monoclinic KCoMnCl5 (space group C2/c, monoclinic) by r2SCAN+U+rVV10 → Curie Weiss temperature -124 K
monoclinic LiCrP2S6 (space group C2/c, monoclinic) by r2SCAN+rVV10 → Curie Weiss temperature -4.0 K
orthorhombic C12H8Br2MnN4 (space group Pnnm, orthorhombic) by r2SCAN+rVV10 → Curie Weiss temperature -21 K